Simulation summary

crystal  symmetry  system  method  result
GaHgZr2  P4/mmm, #123  -  r²SCAN  density of states within about 0.2 eV of the Fermi level 0.700 states/eV per atom; mean Fermi velocity 4.310 10⁵ m/s
Fe  Fm-3m  +1.5% uniaxial strain along [111]  HSE  density of states within about 0.2 eV of the Fermi level 0.456 states/eV per atom; spin polarisation near the Fermi level -61.77 %
Ge6Se5  C2/m, #12  -  GGA-PBEsol  density of states within about 0.4 eV of the Fermi level 0.348 states/eV per atom
ZnPb2F6  I4/mmm, #139  on the lattice of Ba2ZnF6  r²SCAN  onset of strong absorption (10 per μm) 5.423 eV; reflectance at 589 nm 8.455 %; refractive index at 589 nm 1.820; extinction coefficient at 589 nm 0.000; refractive index at 193 nm 2.032; extinction coefficient at 193 nm 1.045
SrCaAs4  C2/m  -  HSE  bulk modulus 49 GPa
AgCo4Pd  F-43m, #216  -  SevenNet-l3i5 (machine-learned potential)  longitudinal speed of sound in a polycrystal 5.606 km/s; transverse speed of sound in a polycrystal 2.675 km/s; elastic Debye temperature 378.4 K
ordered BBr1.5I1.5  Pm, #6  at 8 GPa  HSE06+D3  computed band gap 2.86 eV
BaSbO3  C2/m, #12  +1.5% uniaxial strain along [001]  PET-OMat-S (machine-learned potential)  volume 15.8 Å³/atom